compound & space group & case & method & net moment [μB per atom] \\
\hline
LuCu2O4 & No. 88 & under uniaxial strain of -1% in the [001] direction & r²SCAN & 0.14 \\